DFT results

compound & symmetry & system & method & remark & result \\
\hline
otherwise H-terminated Si(001)-2×1 & - & band of the rock of SiH3 bonded to Ge (4 modes per cell) at the reacting site after the step Si2H6(g) → SiH3* + SiH3* (at neighbouring atoms of two dimers in one row (bare Ge and bare Ge)), 2.4 nm² cell & DFT (PBEsol) & the product may have lower forms & intensity-weighted mean harmonic frequency 476 cm-1 \\
4H-silicon carbide & - & oxygen–oxygen defect pair (O$_{\mathrm{i}}$–O$_{\mathrm{i}}$), 4H polytype, charge 0, Cs symmetry, local vibrational mode: the 4th highest of 4, mainly a stretch of Si-O, in a phonon gap & r2SCAN meta-GGA & its lab check passed, but had no case like this & harm. freq. 693 cm-1; harmonic vibrational wavenumber after ¹⁶O → ¹⁸O substitution of both defect O atoms 680 cm-1 \\
monoclinic hafnium oxide & P2$_{1}$/c & carbon–strontium defect pair (C$_{\mathrm{O}}$–Sr$_{\mathrm{Hf}}$), charge +2, at a 3-fold site of O, C1 symmetry, local vibrational mode: the 2nd highest of 3, mainly a stretch of O-C & PBEsol at r2SCAN's lattice & its lab check passed, but had no case like this & harm. freq. 1086 cm-1 \\
hydroxylated α-cristobalite SiO$_{2}$(101) (single silanols, 4.9 OH/nm²) & - & band of the symmetric Si-H stretch of SiH2 bonded to I and O (one mode per cell) at the reacting site before the step O-SiH2I* + H2O → O-SiH2(OH)* + HI (earlier: SiH2I2 binds at O-H and loses I as HI), 1.6 nm² cell & r2SCAN+rVV10 & such values missed their lab check in r2SCAN+rVV10 & harm. freq. 2265 cm-1; anharmonic frequency (Morse estimate) 2187 cm-1; vibrational wavenumber in the harmonic approximation with hydrogen exchanged for deuterium 1619 cm-1 \\